| formula | space group | case | method | formation enthalpy [eV] |
|---|---|---|---|---|
| CdAlSbTe | R3m | neutral Al vacancy, Al-rich | r2SCAN | 3.25 |
| ErTl₃Se₃ | R-3 | neutral V_Se defect, Se-rich | r2SCAN | 3.21 |
| AgIr2O6 | P-31m | neutral O vacancy, O-rich | r2SCAN | 2.37 |
| TlLa₂N | Cmcm | neutral V_N defect, N-rich | r2SCAN | 3.33 |
| Ca2Ir2O7 | Fd-3m | neutral O vacancy, O-rich | r2SCAN | 1.13 |
| Zr₅BN₄ | Cmcm | neutral V_N defect, N-rich | r2SCAN | 3.38 |
| Zr3SnO8 | P-43m | neutral Zr vacancy, Zr-rich | r2SCAN | 14.87 |
| ilmenite-type SnMnO₃ | - | neutral V_O defect, O-rich | r2SCAN | 4.18 |
| CaSiSbP | I2₁2₁2₁ | neutral V_Si defect, Si-rich | r2SCAN | 1.27 |
| double perovskite TiMgLa₂O₆ | - | neutral V_La defect, La-rich | r2SCAN | 13.48 |
| Sr₆CdZrB₆O₁₈ | R-3 | neutral V_O defect, O-rich | r2SCAN | 5.77 |
| ZrErN₂ | R-3m | neutral V_N defect, N-rich | r2SCAN | 4.38 |
| CuZnS2 | I-42d | neutral Cu vacancy, Cu-rich | r2SCAN | 2.36 |
| Ga₂Cd₄HgSe₈ | I-4m2 | neutral V_Ga defect, Ga-rich | r²SCAN+rVV10 | 3.55 |
| BiScSe3 | P21/m | neutral Se vacancy, Se-rich | r²SCAN+rVV10 | 1.49 |
| Zn₆AgLi | Pmm2 | neutral V_Zn defect, Zn-rich | r2SCAN | 0.68 |